* alpha-CdCrO4: the Bethe-Salpeter equation (on r2SCAN's bands) binding energy of the lowest singlet exciton by the Bethe-Salpeter equation 1.248 eV, height of the first bright exciton above the lowest singlet 316 meV, total oscillator strength of the first bright exciton 0.39 per nm³, height of the lowest singlet exciton above the lowest triplet 459.2 meV